First-principles data

compound; space group; system; method; remark; result
AgCuAs2Te2; Pmn21; -; PET-OMat-S (machine-learned potential); -; E_f 0.0 eV per atom
MgZn3S2Se2; P3m1; -; GGA-PBE; -; lowest optical phonon frequency at Γ (imaginary shown as negative) 44.34 cm-1
MgCo3Ni3Sn6; Cmm2; -0.8% biaxial strain in the (001) plane; GGA-PBE; -; computed electronic band gap 0.0 eV
PbAl2ZrO6; P4/mmm; -; GGA-PBEsol; -; "volumetric mass density 7.369 g/cc; mean nearest-neighbor separation 1.983 Å; lattice parameter a 3.684 Å; cell parameter along the c axis 7.443 Å; ⟨d_NN⟩ (Pb site, 12-fold coordination) 2.744 Å"
CdZnTe2; R3m; -; GGA-PBEsol; -; electron effective mass 0.07 m_e
In3GaSe4; P3m1; +3.6% shear deformation between [1-100] and [0001]; HSE06@PBE; -; computed direct gap E_g,dir 0.936 eV
Sn3N4; I-43d; -; GGA-PBEsol; -; electron effective mass 0.08 m_e
SnPbSi; Pm; -; LDA; -; computed electronic band gap 0.0 eV
CoCu; Pm-3m; -; MEAM (force field); -; average volume per atom 12 Å^3/atom
Mg3SnGe2Si2N8; P1; -; GGA-PBE; doubtful: it includes the strain energy of another functional's geometry; E_f -0.6 eV per atom
CdHg3Se4; P-43m; -0.5% biaxial strain in the (001) plane; mBJ; -; computed direct gap E_g,dir 0.463 eV
Zr3Te2S; R32; +1.6% biaxial strain parallel to (0001); GGA-PBE; -; strain component in the direction normal to (0001) -1.240 %
Cd4S3Se; P-43m; -; GGA-PBE; -; "lattice parameter a 5.999 Å; volumetric mass density 4.806 g/cc; mean nearest-neighbor separation 2.588 Å; shortest Cd–neighbor distance in the first coordination shell 2.578 Å; longest center-to-vertex distance in the Cd coordination polyhedron 2.659 Å"
Al2PAs; Cm; -1.6% biaxial strain parallel to (001); GFN1-xTB (tight binding); -; "energy difference ΔE with respect to the unstrained lattice 5.138 meV per atom; avg. in-plane stress (+ = tension) -2.456 GPa"
In2O3; P3121; +1% biaxial strain parallel to (11-20); MACE-MPA-0 (machine-learned potential); -; "energy difference ΔE with respect to the unstrained lattice 1.797 meV per atom; avg. in-plane stress (+ = tension) 2.225 GPa"
PtNi3GeSi3; Pm; +3% biaxial strain parallel to (010); GGA-PBEsol; -; "lattice parameter a 5.425 Å; unit cell dimension b 3.286 Å; cell parameter along the c axis 5.903 Å; volumetric mass density 8.334 g/cc; mean nearest-neighbor separation 2.334 Å; shortest Ge–neighbor distance in the first coordination shell 2.317 Å"